Relaxed structures from a DFT study of Cd on Al's site at the threading edge (a-type) dislocation in AlN (P63mc)

They can include metastable forms and reference structures, such as a clean host or a free molecule. Learned potentials proposed many of the starting structures, and made any amorphous part.

The defect in the perfect supercell (Al335CdN336, charge +1, net moment 2 μB), relaxed in r2SCAN:
672
Lattice="17.088 -18.8346 0 20.1949 18.8346 0 0 0 9.9566" pbc="T T T"
Al 15.489 -14.307 0.005
Al 18.7 -14.287 0.003
Al 1.568 -0.957 0.004
Al 3.192 1.812 0.003
N 15.534 -14.347 1.896
N 18.65 -14.34 1.896
N 21.757 -14.345 1.884
N 10.871 -11.659 1.884
N 13.977 -11.657 1.886
N 17.09 -11.657 1.885
N 20.205 -11.651 1.886
N 23.309 -11.656 1.883
N 9.319 -8.969 1.883
N 12.426 -8.968 1.883
N 15.534 -8.968 1.884
N 18.644 -8.967 1.883
N 21.753 -8.964 1.883
N 24.859 -8.967 1.882
N 7.767 -6.279 1.883
N 10.873 -6.278 1.883
N 13.981 -6.278 1.882
N 17.088 -6.277 1.882
N 20.196 -6.276 1.882
N 23.303 -6.276 1.882
N 26.409 -6.278 1.882
N 29.514 -6.281 1.882
N 6.214 -3.588 1.884
N 9.321 -3.588 1.883
N 12.428 -3.588 1.882
N 15.534 -3.588 1.882
N 18.641 -3.587 1.881
N 21.747 -3.586 1.881
N 24.854 -3.586 1.881
N 27.959 -3.588 1.882
N 31.065 -3.592 1.883
N 1.555 -0.899 1.896
N 4.664 -0.897 1.885
N 7.771 -0.896 1.884
N 10.877 -0.897 1.882
N 13.982 -0.897 1.881
N 17.088 -0.897 1.881
N 20.194 -0.896 1.881
N 23.299 -0.896 1.881
N 26.404 -0.896 1.882
N 29.509 -0.898 1.883
N 32.614 -0.901 1.883
N 35.718 -0.907 1.892
N 3.12 1.796 1.896
N 6.227 1.798 1.886
N 9.328 1.795 1.883
N 12.432 1.794 1.882
N 15.536 1.794 1.881
N 18.641 1.794 1.881
N 21.746 1.794 1.881
N 24.85 1.795 1.882
N 27.953 1.795 1.883
N 31.054 1.796 1.886
N 34.161 1.789 1.892
N 7.775 4.488 1.883
N 10.879 4.485 1.882
N 13.984 4.484 1.881
N 17.089 4.484 1.881
N 20.194 4.484 1.881
N 23.299 4.485 1.881
N 26.404 4.486 1.882
N 29.51 4.486 1.884
N 32.618 4.484 1.884
N 9.325 7.177 1.882
N 12.43 7.174 1.882
N 15.536 7.173 1.881
N 18.642 7.174 1.882
N 21.747 7.175 1.882
N 24.853 7.176 1.882
N 27.959 7.176 1.883
N 10.876 9.865 1.882
N 13.981 9.862 1.882
N 17.088 9.863 1.882
N 20.195 9.864 1.882
N 23.301 9.865 1.883
N 26.408 9.866 1.883
N 15.532 12.549 1.883
N 18.64 12.552 1.884
N 21.747 12.555 1.884
N 24.855 12.555 1.883
N 17.082 15.234 1.886
N 20.193 15.245 1.885
N 23.302 15.242 1.886
N 17.09 -17.04 2.143
Al 13.967 -15.247 2.478
Al 17.093 -15.184 2.522
Al 20.213 -15.237 2.481
Al 12.42 -12.553 2.475
Al 15.53 -12.537 2.478
Al 18.652 -12.531 2.478
Al 21.761 -12.547 2.475
Al 10.871 -9.863 2.473
Al 13.978 -9.857 2.475
Al 17.089 -9.855 2.474
Al 20.202 -9.852 2.475
Al 23.308 -9.859 2.473
Al 26.412 -9.864 2.472
Al 9.321 -7.175 2.472
Al 12.427 -7.171 2.472
Al 15.535 -7.17 2.472
Al 18.643 -7.168 2.472
Al 21.751 -7.168 2.472
Al 24.856 -7.172 2.472
Al 27.961 -7.176 2.471
Al 4.666 -4.491 2.475
Al 7.771 -4.487 2.473
Al 10.876 -4.484 2.472
Al 13.982 -4.482 2.471
Al 17.088 -4.481 2.471
Al 20.195 -4.481 2.471
Al 23.301 -4.481 2.471
Al 26.405 -4.484 2.471
Al 29.509 -4.489 2.472
Al 3.121 -1.807 2.478
Al 6.224 -1.798 2.474
Al 9.327 -1.795 2.472
Al 12.432 -1.794 2.471
Al 15.536 -1.793 2.471
Al 18.641 -1.792 2.471
Al 21.746 -1.792 2.471
Al 24.85 -1.793 2.471
Al 27.953 -1.796 2.472
Al 31.055 -1.801 2.473
Al 34.154 -1.813 2.475
Al 1.611 0.871 2.522
Al 4.688 0.893 2.478
Al 7.783 0.896 2.475
Al 10.883 0.896 2.472
Al 13.986 0.897 2.471
Al 17.089 0.897 2.471
Al 20.193 0.897 2.471
Al 23.297 0.897 2.471
Al 26.399 0.896 2.472
Al 29.499 0.894 2.474
Al 32.594 0.888 2.475
Al 35.669 0.863 2.512
Al 6.229 3.593 2.475
Al 9.331 3.589 2.473
Al 12.433 3.587 2.471
Al 15.537 3.587 2.471
Al 18.641 3.587 2.471
Al 21.746 3.587 2.471
Al 24.85 3.588 2.471
Al 27.953 3.588 2.472
Al 31.057 3.589 2.475
Al 7.776 6.283 2.473
Al 10.879 6.279 2.472
Al 13.984 6.277 2.471
Al 17.089 6.276 2.471
Al 20.194 6.277 2.471
Al 23.299 6.277 2.471
Al 26.404 6.279 2.472
Al 29.509 6.28 2.473
Al 12.428 8.967 2.471
Al 15.534 8.965 2.471
Al 18.641 8.965 2.472
Al 21.747 8.966 2.472
Al 24.854 8.967 2.472
Al 27.96 8.969 2.472
Al 13.977 11.653 2.472
Al 17.085 11.653 2.472
Al 20.193 11.653 2.473
Al 23.302 11.655 2.473
Al 26.41 11.657 2.473
Al 15.524 14.338 2.474
Al 18.636 14.34 2.475
Al 21.747 14.342 2.475
Al 20.188 17.03 2.478
N 13.976 -15.245 4.374
N 17.091 -15.235 4.417
N 20.206 -15.241 4.373
N 12.426 -12.556 4.375
N 21.754 -12.552 4.374
N 15.534 -12.55 4.375
N 18.647 -12.546 4.374
N 10.874 -9.865 4.373
N 13.981 -9.863 4.373
N 17.089 -9.863 4.373
N 20.198 -9.859 4.373
N 23.304 -9.863 4.372
N 26.41 -9.865 4.371
N 9.321 -7.175 4.372
N 12.428 -7.174 4.372
N 15.535 -7.174 4.372
N 18.642 -7.173 4.372
N 21.749 -7.171 4.371
N 24.855 -7.174 4.371
N 27.96 -7.176 4.371
N 4.663 -4.486 4.373
N 7.769 -4.485 4.372
N 10.875 -4.484 4.371
N 13.982 -4.484 4.371
N 17.088 -4.484 4.371
N 20.194 -4.483 4.371
N 23.3 -4.483 4.37
N 26.405 -4.485 4.371
N 29.511 -4.487 4.371
N 3.113 -1.797 4.375
N 6.217 -1.794 4.374
N 9.324 -1.794 4.372
N 12.43 -1.794 4.371
N 15.535 -1.794 4.37
N 18.641 -1.793 4.37
N 21.746 -1.793 4.37
N 24.852 -1.793 4.37
N 27.956 -1.795 4.371
N 31.062 -1.797 4.373
N 34.166 -1.801 4.372
N 1.566 0.894 4.417
N 4.673 0.896 4.374
N 7.775 0.896 4.373
N 10.879 0.896 4.371
N 13.984 0.896 4.37
N 17.089 0.897 4.37
N 20.194 0.897 4.37
N 23.298 0.897 4.37
N 26.403 0.897 4.371
N 29.506 0.895 4.372
N 32.61 0.893 4.372
N 35.718 0.891 4.409
N 6.221 3.59 4.374
N 9.326 3.588 4.372
N 12.431 3.587 4.371
N 15.536 3.587 4.37
N 18.642 3.587 4.37
N 21.747 3.588 4.37
N 24.852 3.588 4.371
N 27.958 3.588 4.372
N 31.065 3.588 4.374
N 7.771 6.28 4.372
N 10.876 6.278 4.371
N 13.982 6.277 4.371
N 17.088 6.277 4.371
N 20.195 6.278 4.371
N 23.301 6.279 4.371
N 26.407 6.279 4.372
N 29.514 6.279 4.373
N 12.427 8.967 4.371
N 15.534 8.967 4.371
N 18.641 8.968 4.371
N 21.748 8.969 4.371
N 24.855 8.969 4.372
N 27.962 8.969 4.372
N 13.978 11.656 4.371
N 17.086 11.657 4.372
N 20.194 11.658 4.373
N 23.302 11.659 4.373
N 26.41 11.659 4.372
N 15.528 14.344 4.372
N 18.639 14.347 4.374
N 21.748 14.349 4.375
N 20.194 17.036 4.374
Al 17.084 -17.043 4.974
Al 15.513 -14.334 4.965
Al 18.667 -14.33 4.964
Al 21.766 -14.34 4.965
Al 10.868 -11.656 4.963
Al 13.974 -11.651 4.963
Al 23.312 -11.652 4.962
Al 17.09 -11.649 4.965
Al 20.206 -11.646 4.963
Al 9.318 -8.968 4.961
Al 12.424 -8.964 4.962
Al 15.534 -8.963 4.962
Al 18.644 -8.961 4.962
Al 21.754 -8.961 4.961
Al 24.86 -8.965 4.961
Al 7.768 -6.28 4.961
Al 10.874 -6.277 4.961
Al 13.981 -6.275 4.961
Al 17.089 -6.274 4.961
Al 20.196 -6.273 4.961
Al 23.303 -6.274 4.96
Al 26.408 -6.277 4.96
Al 29.513 -6.281 4.961
Al 6.218 -3.591 4.962
Al 9.324 -3.588 4.961
Al 12.43 -3.587 4.961
Al 15.535 -3.586 4.96
Al 18.642 -3.585 4.96
Al 21.747 -3.585 4.96
Al 24.853 -3.586 4.96
Al 27.957 -3.589 4.961
Al 31.061 -3.593 4.962
Al 1.556 -0.923 4.965
Al 4.67 -0.9 4.965
Al 7.776 -0.898 4.962
Al 10.88 -0.897 4.961
Al 13.984 -0.897 4.96
Al 17.089 -0.896 4.96
Al 20.194 -0.896 4.96
Al 23.298 -0.896 4.96
Al 26.402 -0.897 4.96
Al 29.506 -0.9 4.962
Al 32.61 -0.904 4.965
Al 35.719 -0.925 4.965
Al 3.138 1.806 4.964
Al 6.232 1.797 4.963
Al 9.332 1.795 4.962
Al 12.434 1.794 4.96
Al 15.537 1.794 4.96
Al 18.641 1.794 4.96
Al 21.745 1.794 4.96
Al 24.849 1.794 4.96
Al 27.951 1.794 4.961
Al 31.052 1.793 4.962
Al 34.145 1.799 4.965
Al 7.779 4.489 4.962
Al 10.881 4.486 4.961
Al 13.985 4.484 4.96
Al 17.089 4.484 4.96
Al 20.194 4.484 4.96
Al 23.298 4.484 4.96
Al 26.403 4.485 4.961
Al 29.506 4.486 4.962
Al 32.609 4.489 4.965
Al 9.327 7.178 4.961
Al 12.431 7.174 4.96
Al 15.536 7.173 4.96
Al 18.641 7.173 4.96
Al 21.747 7.173 4.96
Al 24.852 7.174 4.961
Al 27.958 7.176 4.961
Al 10.876 9.866 4.961
Al 13.98 9.862 4.96
Al 17.087 9.861 4.961
Al 20.194 9.861 4.961
Al 23.301 9.863 4.961
Al 26.407 9.864 4.961
Al 15.53 12.548 4.961
Al 18.639 12.548 4.962
Al 21.748 12.55 4.963
Al 24.857 12.551 4.962
Al 17.079 15.234 4.962
Al 20.192 15.234 4.966
Al 23.305 15.237 4.963
N 17.083 -17.044 6.907
N 15.52 -14.341 6.859
N 18.665 -14.336 6.854
N 21.761 -14.344 6.865
N 10.871 -11.658 6.862
N 13.977 -11.656 6.863
N 17.09 -11.658 6.866
N 20.205 -11.65 6.861
N 23.309 -11.655 6.861
N 9.319 -8.968 6.861
N 12.425 -8.967 6.861
N 15.534 -8.968 6.862
N 18.643 -8.966 6.862
N 21.753 -8.964 6.86
N 24.859 -8.966 6.86
N 7.767 -6.278 6.861
N 10.873 -6.278 6.861
N 13.981 -6.278 6.861
N 17.088 -6.277 6.86
N 20.196 -6.276 6.86
N 23.303 -6.276 6.86
N 26.409 -6.278 6.86
N 29.514 -6.281 6.86
N 6.215 -3.588 6.862
N 9.321 -3.588 6.861
N 12.428 -3.588 6.86
N 15.535 -3.587 6.86
N 18.641 -3.587 6.86
N 21.747 -3.586 6.86
N 24.854 -3.586 6.86
N 27.959 -3.588 6.86
N 31.065 -3.591 6.861
N 1.554 -0.913 6.86
N 4.663 -0.895 6.866
N 7.771 -0.897 6.862
N 10.877 -0.897 6.86
N 13.982 -0.897 6.86
N 17.088 -0.897 6.859
N 20.194 -0.896 6.859
N 23.299 -0.896 6.859
N 26.404 -0.896 6.86
N 29.509 -0.898 6.861
N 32.616 -0.9 6.865
N 35.722 -0.922 6.853
N 3.132 1.807 6.854
N 6.227 1.797 6.861
N 9.329 1.795 6.861
N 12.432 1.794 6.86
N 15.536 1.794 6.859
N 18.641 1.794 6.859
N 21.746 1.794 6.859
N 24.85 1.795 6.86
N 27.953 1.795 6.86
N 31.054 1.795 6.86
N 34.15 1.8 6.853
N 7.776 4.488 6.861
N 10.879 4.485 6.86
N 13.984 4.484 6.86
N 17.089 4.484 6.859
N 20.194 4.484 6.86
N 23.299 4.485 6.86
N 26.404 4.486 6.86
N 29.51 4.486 6.862
N 32.616 4.486 6.866
N 9.326 7.177 6.86
N 12.43 7.174 6.86
N 15.536 7.173 6.86
N 18.642 7.174 6.86
N 21.747 7.175 6.86
N 24.853 7.176 6.86
N 27.959 7.176 6.861
N 10.876 9.865 6.86
N 13.981 9.862 6.86
N 17.088 9.863 6.86
N 20.195 9.864 6.861
N 23.301 9.865 6.861
N 26.408 9.865 6.861
N 15.532 12.549 6.86
N 18.64 12.552 6.862
N 21.748 12.554 6.862
N 24.855 12.554 6.861
N 17.081 15.235 6.86
N 20.193 15.242 6.866
N 23.303 15.242 6.863
Al 17.097 -15.207 7.398
Al 15.53 -12.541 7.45
Al 13.978 -9.857 7.45
Al 20.202 -9.853 7.45
Al 26.412 -9.864 7.45
Al 12.427 -7.171 7.45
Al 21.751 -7.168 7.449
Al 24.856 -7.172 7.45
Al 27.961 -7.176 7.45
Al 4.666 -4.491 7.45
Al 10.877 -4.484 7.45
Al 13.982 -4.482 7.45
Al 17.088 -4.481 7.449
Al 20.195 -4.481 7.449
Al 23.301 -4.481 7.449
Al 26.405 -4.484 7.449
Al 3.118 -1.805 7.45
Al 12.432 -1.794 7.449
Al 15.536 -1.793 7.449
Al 18.641 -1.792 7.449
Al 21.746 -1.792 7.449
Al 24.85 -1.793 7.449
Al 27.953 -1.796 7.45
Al 1.593 0.885 7.399
Al 7.783 0.896 7.45
Al 10.883 0.897 7.45
Al 13.986 0.897 7.449
Al 17.089 0.897 7.449
Al 20.193 0.897 7.449
Al 23.297 0.897 7.449
Al 26.399 0.896 7.449
Al 35.678 0.868 7.427
Al 12.434 3.587 7.449
Al 15.537 3.587 7.449
Al 18.641 3.587 7.449
Al 21.746 3.587 7.449
Al 24.85 3.588 7.449
Al 10.88 6.279 7.45
Al 13.984 6.277 7.449
Al 17.089 6.276 7.449
Al 20.194 6.277 7.449
Al 23.299 6.277 7.449
Al 26.404 6.279 7.45
Al 12.428 8.967 7.449
Al 15.534 8.965 7.449
Al 18.641 8.965 7.45
Al 21.747 8.966 7.45
Al 24.854 8.967 7.45
Al 13.977 11.653 7.45
Al 13.967 -15.246 7.454
Al 20.214 -15.236 7.452
Al 12.421 -12.552 7.452
Al 18.654 -12.536 7.451
Al 21.76 -12.545 7.451
Al 10.871 -9.863 7.451
Al 17.09 -9.856 7.451
Al 23.308 -9.859 7.45
Al 9.321 -7.175 7.45
Al 15.535 -7.17 7.45
Al 18.643 -7.168 7.45
Al 7.771 -4.486 7.451
Al 29.509 -4.489 7.45
Al 6.223 -1.797 7.452
Al 9.328 -1.795 7.45
Al 31.055 -1.801 7.452
Al 34.157 -1.814 7.455
Al 4.685 0.897 7.451
Al 29.499 0.895 7.45
Al 32.595 0.891 7.455
Al 6.23 3.592 7.451
Al 9.331 3.589 7.45
Al 27.953 3.588 7.45
Al 31.056 3.587 7.451
Al 7.776 6.283 7.45
Al 29.509 6.28 7.451
Al 27.96 8.969 7.45
Al 17.084 11.653 7.45
Al 20.193 11.653 7.451
Al 23.302 11.655 7.451
Al 26.41 11.657 7.45
Al 15.524 14.338 7.45
Al 18.635 14.34 7.451
Al 21.749 14.342 7.452
Al 20.188 17.029 7.455
N 17.11 -14.993 9.285
N 26.41 -9.865 9.349
N 20.202 -9.85 9.35
N 12.428 -7.173 9.35
N 15.535 -7.172 9.35
N 18.642 -7.17 9.35
N 21.75 -7.168 9.349
N 24.855 -7.173 9.349
N 27.959 -7.177 9.349
N 10.876 -4.485 9.35
N 13.982 -4.484 9.349
N 17.088 -4.483 9.349
N 20.194 -4.482 9.349
N 23.3 -4.482 9.349
N 26.404 -4.485 9.349
N 29.507 -4.49 9.349
N 9.326 -1.795 9.35
N 12.431 -1.795 9.349
N 15.536 -1.794 9.349
N 18.641 -1.793 9.348
N 21.746 -1.793 9.348
N 24.85 -1.794 9.349
N 27.952 -1.797 9.349
N 1.785 0.79 9.285
N 35.503 0.767 9.289
N 7.786 0.895 9.35
N 10.882 0.896 9.349
N 13.985 0.896 9.349
N 17.089 0.897 9.348
N 20.193 0.897 9.348
N 23.297 0.897 9.348
N 26.398 0.896 9.349
N 29.491 0.894 9.35
N 12.432 3.587 9.349
N 15.536 3.587 9.349
N 18.642 3.587 9.349
N 21.747 3.588 9.349
N 24.851 3.588 9.349
N 10.877 6.278 9.349
N 13.982 6.277 9.349
N 17.089 6.277 9.349
N 20.195 6.278 9.349
N 23.301 6.279 9.349
N 26.406 6.279 9.35
N 12.427 8.966 9.349
N 15.534 8.966 9.349
N 18.641 8.967 9.349
N 21.748 8.968 9.35
N 24.855 8.969 9.35
N 13.975 11.652 9.349
N 15.519 14.332 9.35
N 13.977 -15.253 9.36
N 20.21 -15.239 9.358
N 12.424 -12.556 9.353
N 15.527 -12.531 9.352
N 18.665 -12.515 9.352
N 21.758 -12.548 9.352
N 10.874 -9.865 9.351
N 13.979 -9.859 9.35
N 17.089 -9.857 9.351
N 23.305 -9.861 9.35
N 9.322 -7.175 9.35
N 4.666 -4.49 9.351
N 7.77 -4.486 9.35
N 3.126 -1.813 9.352
N 6.223 -1.797 9.351
N 31.051 -1.803 9.35
N 34.139 -1.841 9.352
N 4.709 0.896 9.352
N 32.562 0.889 9.353
N 6.227 3.591 9.352
N 9.328 3.588 9.35
N 27.955 3.588 9.35
N 31.059 3.588 9.352
N 7.773 6.281 9.35
N 29.512 6.28 9.351
N 27.962 8.969 9.35
N 17.085 11.655 9.35
N 20.194 11.656 9.35
N 23.302 11.659 9.351
N 26.41 11.658 9.35
N 18.636 14.342 9.352
N 21.747 14.348 9.353
N 20.187 17.041 9.36
Cd 17.05 -17.064 9.889
Al 21.776 -14.335 9.942
Al 10.865 -11.656 9.941
Al 13.962 -11.641 9.945
Al 17.094 -11.641 9.942
Al 20.221 -11.63 9.944
Al 23.316 -11.65 9.941
Al 9.318 -8.968 9.94
Al 12.422 -8.962 9.941
Al 15.534 -8.96 9.941
Al 18.645 -8.958 9.94
Al 21.758 -8.956 9.94
Al 24.861 -8.964 9.939
Al 7.769 -6.28 9.94
Al 10.874 -6.277 9.939
Al 13.981 -6.274 9.939
Al 17.088 -6.273 9.939
Al 20.197 -6.272 9.939
Al 23.304 -6.272 9.939
Al 26.408 -6.277 9.939
Al 29.512 -6.283 9.939
Al 6.221 -3.592 9.941
Al 9.325 -3.589 9.939
Al 12.43 -3.587 9.939
Al 15.536 -3.585 9.938
Al 18.641 -3.585 9.938
Al 21.747 -3.585 9.938
Al 24.852 -3.586 9.938
Al 27.955 -3.59 9.939
Al 31.058 -3.598 9.939
Al 35.677 -0.955 9.947
Al 4.679 -0.901 9.942
Al 7.779 -0.899 9.94
Al 10.881 -0.897 9.939
Al 13.985 -0.897 9.938
Al 17.089 -0.896 9.938
Al 20.193 -0.895 9.938
Al 23.297 -0.896 9.938
Al 26.4 -0.897 9.939
Al 29.5 -0.901 9.939
Al 32.598 -0.91 9.937
Al 6.253 1.801 9.944
Al 9.338 1.796 9.94
Al 12.436 1.794 9.939
Al 15.538 1.794 9.938
Al 18.641 1.794 9.938
Al 21.745 1.794 9.938
Al 24.846 1.794 9.939
Al 27.943 1.794 9.94
Al 31.028 1.794 9.943
Al 34.098 1.778 9.947
Al 7.784 4.491 9.941
Al 10.883 4.486 9.939
Al 13.985 4.484 9.939
Al 17.089 4.483 9.938
Al 20.194 4.484 9.938
Al 23.298 4.484 9.939
Al 26.401 4.486 9.939
Al 29.503 4.488 9.94
Al 32.604 4.487 9.942
Al 9.329 7.178 9.939
Al 12.431 7.174 9.939
Al 15.536 7.172 9.939
Al 18.641 7.172 9.939
Al 21.747 7.173 9.939
Al 24.852 7.174 9.939
Al 27.957 7.176 9.94
Al 10.876 9.865 9.939
Al 13.98 9.86 9.939
Al 17.087 9.859 9.939
Al 20.194 9.86 9.939
Al 23.301 9.862 9.939
Al 26.407 9.863 9.94
Al 15.526 12.541 9.94
Al 18.638 12.545 9.94
Al 21.747 12.547 9.941
Al 24.858 12.548 9.941
Al 17.068 15.213 9.943
Al 20.188 15.23 9.942
Al 23.308 15.222 9.945
